First-principles data

Within DFT (PBEsol), Ru4Co [R-3m] is found to have a volume per atom of 13 Å³/atom.

Within r2SCAN meta-GGA, Zn5CdBe2S4Te4 [Cm] is found to have a reciprocal of the direction-averaged inverse hole effective mass of 0.306 m_0 and a mixing energy relative to Cd3BeS2Te2 and Zn3BeS2Te2 in the Pm structure of -0.473 meV atom⁻¹.

Within PET-MAD-S 1.6 (machine-learned potential), orthorhombic Pb8Sn2S8TeSe [Amm2] is found to have a ΔHf of -0.6 eV atom⁻¹.

Cs4K4Te3Se [I4mm] was studied in HSE06 hybrid DFT, where its mixing energy relative to CsKSe and CsKTe in the P4/nmm structure equals 5.494 meV atom⁻¹.

trigonal Co2BiO6 [P-31m] was studied in DFT (PBEsol), where its min. optical phonon freq. at Γ (imag. as negative) equals 61.87 cm-1.

Within HSE12s, a neutral tantalum-on-zirconium antisite (6-fold site) in monoclinic Zr5TaSb2 [C2/c] (32-atom supercell) is found to have an average DOS within approximately ±0.4 eV of the Fermi level of 0.667 states/eV per atom.

Within rVV10, a selenium dopant on a bismuth site in rhombohedral Bi2Te3 (dopant: Se, 7.14%) is found to have a computed largest energy gap near the Fermi level of 0.301 eV and a computed E_LUMO − E_HOMO of 0.000 eV. As measured, undoped Bi2Te3 (trigonal, R-3m) has a band gap of 0.13 eV.

Within r2SCAN+rVV10, tetragonal CaNi4Si6 (001) [I-42m] (thickness t = 4.2 Å) (remark: doubtful) is found to have an average DOS within approximately ±0.2 eV of the Fermi level of 0.417 states/eV per atom.